According to r2SCAN, an O atom (bonded to 1 In and 2 Ga; 3.57 Å from the defect) at an O vacancy holding one H (charge +1; as H on metal; the missing O was bonded to 2 In and 2 Ga; nearest metals Ga at 1.8 Å, Ga at 2.2 Å, In at 2.3 Å, In at 2.7 Å and Ga at 3.5 Å) in amorphous indium gallium oxide with an atomic In:Ga ratio of 1:2 (remark: not checked against measurements; a learned potential made the glass; includes a lasting rearrangement of the glass; without the cell's charged background, about 0.2 eV higher per unit of positive charge; with the core hole its sign may differ) has a ΔEB(O 1s, initial state) with respect to the pristine-film O average of 0.15 eV and a ΔEB(O 1s, initial state) with respect to the same site in the defect-free cell of -0.36 eV. At the rev-vdW-DF2 level, the reaction Rh(CH₂CHCH₂)₂* + O* → Rh(CH₂CHCH₂)* + CH₂CH(CH₂)O* on the Rh(211) surface (remark: this method puts whole depositions too far uphill) shows a reaction energy for separately adsorbed reactants and products of 0.84 eV. At the ωB97M-V//ωB97X-D3(BJ) level, gaseous CuBr2 (name: copper dibromide) shows a Cu 3d AO contribution to the excess-electron MO (optimized anion) of 55 %, a Br 4p AO contribution to the excess-electron MO (optimized anion) of 44 % and an rms radius of the anion orbital holding the extra electron after geometry relaxation of 1.9 angstrom. According to HSE06+D3(BJ)//r2SCAN+rVV10, Rh_4 cluster on an h-BN monolayer (without surface reaction) (remark: the same calculation in r2SCAN+rVV10 missed its lab check) has an energy of the heaped or upright form less the flat-lying form of -0.46 eV. At the rev-vdW-DF2 level, the Si-terminated C54-TiSi₂(111) surface with one Si atom at 4.4 Å depth replaced by W (axes chosen so that a < b < c) (remark: the clean surface is partly reconstructed) shows a W height above the topmost atoms of the clean surface of -4.42 angstrom, a deviation of the tungsten atom from the regular lattice position of 0.22 angstrom, a nearest W–Si separation of 2.53 angstrom, a nearest W–Ti separation of 2.58 angstrom, a Bader effective charge of W of -0.31 e and a max. host atom displacement of 0.14 angstrom. According to ωB97M-V/SMD//B3LYP-D4, the intermediate in the aqueous oxidation of the Si-Si bond of Si(OSiH3)(SiH3)(OH)-SiH3 (a cluster model of silicon with oxygen) by H2O2 (3 further explicit waters, etchant at 1 mol/L, multistep oxidation; at this point: adduct) has a bond order (Wiberg) of the Si–Si linkage to the departing fragment of 0.92, an IAO atomic charge at the Si centre of 1.02 e and an IAO-derived partial atomic charge on the Si being displaced of 0.32 e. According to PBEsol, asymmetric CSL boundary of fcc Cu with an O interstitial, Σ75, 52.2°, (3 4̄ 0)/(2 1̄1 10) (MLIP stability rank 50/96 (rank 1 most stable), solute coverage 1.04 atoms/nm²) (remark: not checked against measurements) has a segregation energy, E_seg = E(segregated) − E(most stable site in bulk Cu) of -0.81 eV. According to r2SCAN, Ge-site Zn impurity at the 30-degree Shockley partial dislocation in germanium (Ge) (No. 227) (Burgers vector 1/6⟨112⟩, line along ⟨110⟩, glide plane (111), core structure: glide set, with its core atoms paired along the line, one defect per 16.1 Å of line) (remark: this method missed its lab check in Si) has a binding energy to the dislocation (positive = attractive) at a Fermi level 0.09 eV above the VBM of 0.50 eV and a binding energy to the dislocation (positive = attractive) at a Fermi level 0.23 eV above the VBM of 0.35 eV. According to ωB97M-V//ωB97X-D3(BJ), loss of a neutral Ca atom from gaseous CaBr⁺ to give Br⁺ (remark: not checked against measurements) has a dissociation energy at 0 K of 9.17 eV. According to rev-vdW-DF2//r2SCAN+rVV10, bis(2,4-dimethylpentadienyl)ruthenium adsorbed on W (110), bare (in-plane cell area 1.13 nm²) (remark: this method missed its lab check on desorption; crowded by its periodic images; the adsorbed molecule has a nearly broken bond) has an energy change on adsorption of the intact molecule (negative if bound) of -4.59 eV. At the r2SCAN + T-matrix and Boltzmann transport level, Ni in an interstitial position (Niᵢ) in 4H-carborundum (4H, charge q = 0, isotropic average) (remark: this method missed its lab check) shows a 300 K lattice thermal conductivity at a defect density of 1E17 cm-3 of 426 W/(m·K), a lattice component of the thermal conductivity at 300 K with 1 × 10¹⁸ defects per cm³ of 406 W/(m·K), a lattice thermal conductivity (LTC) with 1 × 10^19 defects/cm^3 at T = 300 K of 332 W/(m·K) and a κph (T = 300 K, N_def = 1 × 10²⁰ cm⁻³) of 195 W/(m·K). At the binary-encounter-Bethe (BEB) theory on Hartree-Fock orbitals with an ωB97M-V threshold level, gaseous ZrCpCl3 (name: trichloro(cyclopentadienyl)zirconium) (remark: not checked against measurements; Hartree-Fock's electronic state may differ from DFT's) shows a σ_ion (total, electron impact, 70 eV) of 22.6 Å², a σ_ion (total, electron impact, 100 eV) of 22.0 Å², a σ_ion (total, electron impact, 200 eV) of 17.3 Å², a σ_ion (total, electron impact, 500 eV) of 10.1 Å² and a σ_ion (total, electron impact, 1000 eV) of 6.11 Å².